DFT results

dissociation of adsorbed HCOOH into adsorbed CHOH and O on I-precovered Mo(110) (5.3 I atoms per nm²), 1.12 nm² cell / r2SCAN+rVV10//rev-vdW-DF2 (remark: the same calculation in rev-vdW-DF2 missed its lab check on clean surfaces' barriers) / activation barrier from the adsorbed reactant: 0.17 eV / reverse activation barrier from the separately adsorbed products: 1.23 eV / energy of the transition state less that on the clean surface, both relative to the gas: 0.62 eV
reaction Ru(C6H6)(tmm)* → Ru(tmm)* + C6H6* on Ru(0001) precovered with 7.5 CO per nm², 1.59 nm² cell, tmm: trimethylenemethane / optB88-vdW//rev-vdW-DF2 (remark: the same calculation in rev-vdW-DF2 missed its lab check on clean surfaces' barriers; DFT didn't follow the whole path) / activation barrier from the adsorbed reactant: 1.02 eV
reaction Ni(CH2CHCH2)(Cp)* → Ni(CH2CHCH)(Cp)* + H* on Al/Ni-terminated NiAl(110) precovered with 5.3 CH3 per nm², 0.94 nm² cell / r2SCAN+rVV10//rev-vdW-DF2 (remark: the same calculation in rev-vdW-DF2 missed its lab check on clean surfaces' barriers) / activation barrier from the adsorbed reactant: 1.13 eV / energy of the transition state relative to the gas-phase reactant: 0.41 eV / energy of the transition state less that on the clean surface, both relative to the gas: 0.19 eV
reaction Al(hfac)(CH3)2* → Al(hfac)(CH3)* + CH3* on Rh(100), hfac: hexafluoroacetylacetonate / r2SCAN+rVV10//rev-vdW-DF2 (remark: the same calculation in rev-vdW-DF2 missed its lab check) / activation barrier from the adsorbed reactant: 0.07 eV / energy of the transition state relative to the gas-phase reactant: -3.55 eV
dissociation of adsorbed NH3 into adsorbed NH2 and H on F-precovered Ir(211) (14.6 F atoms per nm²), 1.09 nm² cell / r2SCAN+rVV10//rev-vdW-DF2 (remark: the same calculation in rev-vdW-DF2 missed its lab check on clean surfaces' barriers; the layer has a lower arrangement that the search missed; the barrier may be too high, as the path starts above the reactants' lowest state; the surface itself rearranges; the layer rearranges into a higher form than its reference, and a lower one may exist) / activation barrier from the adsorbed reactant: 2.73 eV / energy of the transition state relative to the gas-phase reactant: 0.04 eV / energy of the transition state less that on the clean surface, both relative to the gas: 0.76 eV
SiH2I2* → SiHI2* + H* on Br-precovered, Si-terminated tetragonal MoSi2(112) (6.5 Br/nm²), 1.24 nm² cell / optB88-vdW//rev-vdW-DF2 (remark: the same calculation in rev-vdW-DF2 missed its lab check on clean surfaces' barriers; the surface itself rearranges; the layer has a lower arrangement that the search missed; the layer rearranges into a higher form than its reference, and a lower one may exist) / activation barrier from the adsorbed reactant: 1.61 eV
CH2NH* → CHNH* + H* on Al/Ru-terminated RuAl(110) / rev-vdW-DF2 (remark: this method missed its lab check) / activation barrier from the adsorbed reactant: 0.03 eV / energy of the transition state relative to the gas-phase reactant: -1.90 eV
adsorbed HCl splitting into Cl* and H* on the Ni/Si-terminated NiSi (111) facet precovered with 6.9 Cl per nm², 1.16 nm² cell / optB88-vdW//rev-vdW-DF2 (remark: the same calculation in rev-vdW-DF2 missed its lab check on clean surfaces' barriers) / activation barrier from the adsorbed reactant: 0.72 eV / energy of the transition state relative to the gas-phase reactant: 0.38 eV / energy of the transition state less that on the clean surface, both relative to the gas: 0.59 eV